Computed values

r²SCAN run on L10 AuCu, yttrium substitutional on gold, 1/16 substitution finished: density of states within about 0.4 eV of the Fermi level = 0.297 states/eV per atom
HSE run on CaAl3Ge [P1], Sr substituting for Ca, 1 in 5 finished: density of states within about 0.4 eV of the Fermi level = 0.344 states/eV per atom
r2SCAN+SOC run on tetragonal Sr-Au-Zn-Al compound Sr2Au4ZnAl3 [P-4m2, No. 115], silver substitutional on gold (site 2 of 3), 12.5% Ag-doped finished: density of states within about 0.4 eV of the Fermi level = 0.476 states/eV per atom
TM run on tetragonal titanium trialuminide [I4/mmm, No. 139], niobium substitutional on aluminum (site 3 of 5), 8.33% Nb-doped finished: density of states within about 0.4 eV of the Fermi level = 0.425 states/eV per atom
BEEF-vdW run on Hf4IrCo3 [R-3m] finished: density of states within about 0.4 eV of the Fermi level = 0.784 states/eV per atom, spin polarisation near the Fermi level = 6.70 %, largest spin moment on one atom = 1.226 μB
GGA-PBEsol run on trigonal Sc-Pt-Ag compound Sc3Pt2Ag3 [P31m, No. 157], neutral vacancy on the silver sublattice, 24 atoms/cell finished: density of states within about 0.4 eV of the Fermi level = 0.623 states/eV per atom
DFT-LDA run on monoclinic Hf3Zr2C2N3 [C2/m, No. 12] finished: density of states within about 0.4 eV of the Fermi level = 0.227 states/eV per atom
GGA-PBEsol run on tetragonal Cr-Co compound CrCo3 [P4/mmm, No. 123], neutral cobalt-on-chromium antisite defect, 32 atoms/cell finished: density of states within about 0.4 eV of the Fermi level = 1.383 states/eV per atom, spin polarisation near the Fermi level = -20.38 %, net spin moment of the cell = 24.98 μB, largest spin moment on one atom = 1.594 μB
HSEsol run on Ti5Si3 [P63/mcm], Cu substituting for Ti (15-fold site), 1 in 20 finished: density of states within about 0.4 eV of the Fermi level = 0.412 states/eV per atom
HSE run on monoclinic yttrium scandium indium nitride YSc2InN [P2/m, No. 10], tungsten substitutional on scandium, 1/12 substitution finished: density of states within about 0.4 eV of the Fermi level = 0.390 states/eV per atom
HSE06+D3(BJ) run on orthorhombic gold difluoride [Cmce, No. 64], copper substitutional on gold, 1/8 substitution finished: density of states within about 0.4 eV of the Fermi level = 0.000 states/eV per atom, net spin moment of the cell = 0.000 μB, largest spin moment on one atom = 0.796 μB
optB88-vdW run on NbPd2 [Immm], Zn substituting for Pd, 1 in 18 finished: density of states within about 0.4 eV of the Fermi level = 0.619 states/eV per atom
HSEsol run on HfTi6SiC4 [P-6m2], Zr substituting for Ti (site 2 of 3), 1 in 24 finished: density of states within about 0.4 eV of the Fermi level = 0.308 states/eV per atom
GGA-PBEsol run on trigonal Hf-Zr-Sn compound HfZrSn [P31m, No. 157], sodium substitutional on hafnium, 1/9 substitution finished: density of states within about 0.4 eV of the Fermi level = 0.689 states/eV per atom
GAM run on orthorhombic Pt-Ni-Ag-Al compound PtNi6AgAl8 [Cmmm, No. 65], neutral vacancy on the nickel sublattice (site 3 of 3), 32 atoms/cell finished: density of states within about 0.4 eV of the Fermi level = 0.383 states/eV per atom
DFT-LDA run on orthorhombic tin monosulfide [Amm2, No. 38] finished: density of states within about 0.4 eV of the Fermi level = 0.069 states/eV per atom
GGA-PBEsol run on Ru4Au5 [I4/mmm] finished: density of states within about 0.4 eV of the Fermi level = 1.057 states/eV per atom
HSE run on monoclinic Mn-Fe-Co-Ni compound Mn6Fe6Co2Ni [Cm, No. 8] finished: density of states within about 0.4 eV of the Fermi level = 0.942 states/eV per atom
r2SCAN+D3(BJ) run on tetragonal Cu-Zn-Sn compound Cu5Zn4Sn [P4/mmm, No. 123] finished: density of states within about 0.4 eV of the Fermi level = 0.232 states/eV per atom
r2SCAN+SOC run on Ta2NbNi3Al6 [Cm], neutral Ta vacancy (next to 7 Al, 5 Ni and 2 Ta), 36-atom cell finished: density of states within about 0.4 eV of the Fermi level = 0.598 states/eV per atom
optB88-vdW run on tetragonal silver palladium copper boride AgPd23Cu8B4 [P4mm, No. 99] finished: density of states within about 0.4 eV of the Fermi level = 0.554 states/eV per atom
GGA-PBEsol run on trigonal Pt-Al compound Pt2Al3 [P-3m1, No. 164] finished: density of states within about 0.4 eV of the Fermi level = 0.189 states/eV per atom
TM run on hexagonal Sr-Pt-Ga compound SrPt3Ga2 [P6/mmm, No. 191], neutral vacancy on the strontium sublattice, 36 atoms/cell finished: density of states within about 0.4 eV of the Fermi level = 0.312 states/eV per atom
GGA-PBEsol run on rhombohedral Y-Cu-Zn-Ga compound Y4Cu2ZnGa [R-3m, No. 166] finished: density of states within about 0.4 eV of the Fermi level = 0.879 states/eV per atom
GGA-PBEsol run on hexagonal titanium iridium germanide TiIrGe [P-6m2, No. 187] finished: density of states within about 0.4 eV of the Fermi level = 0.648 states/eV per atom, shear modulus (Hill average) = 87.73 GPa, Young's modulus (Hill average) = 231.3 GPa, elastic constant C11 = 395.6 GPa, elastic constant C12 = 233.6 GPa, elastic constant C13 = 76.61 GPa
HSE run on monoclinic Co-Pt-Ni compound Co2Pt5Ni5 [C2/m, No. 12], neutral nitrogen at an interstitial site, 36 atoms/cell (remark: doubtful: the cells may be in different spin or electronic states, so their differences needn't come from the stated change) finished: density of states within about 0.4 eV of the Fermi level = 0.322 states/eV per atom, spin polarisation near the Fermi level = -30.63 %, net spin moment of the cell = 33.03 μB, largest spin moment on one atom = 2.317 μB
GGA-PBEsol run on monoclinic InB5P3As3 [Cm, No. 8], neutral indium-on-arsenic antisite defect (next to 2 B), 36 atoms/cell finished: density of states within about 0.4 eV of the Fermi level = 0.053 states/eV per atom
HSE run on hexagonal yttrium nickel phosphide Y2Ni12P7 [P-6, No. 174], chlorine substitutional on phosphorus (3-fold site), 1/14 substitution finished: density of states within about 0.4 eV of the Fermi level = 0.375 states/eV per atom
BEEF-vdW run on tetragonal magnesium scandium zirconium carbide MgScZr2C [P4/mmm, No. 123], nitrogen substitutional on carbon, 1/6 substitution finished: density of states within about 0.4 eV of the Fermi level = 0.677 states/eV per atom
DFT-LDA run on triclinic niobium rhenium sulfide NbReS4 [P-1, No. 2] finished: density of states within about 0.4 eV of the Fermi level = 0.377 states/eV per atom
GGA-PBEsol run on orthorhombic magnesium ruthenium arsenide MgRuAs [Pnma, No. 62], neutral vacancy on the arsenic sublattice, 24 atoms/cell finished: density of states within about 0.4 eV of the Fermi level = 0.467 states/eV per atom
r2SCAN+SOC run on tetragonal strontium silver arsenide SrAg6As2 [P4/mmm, No. 123], neutral vacancy on the arsenic sublattice, 36 atoms/cell finished: density of states within about 0.4 eV of the Fermi level = 0.278 states/eV per atom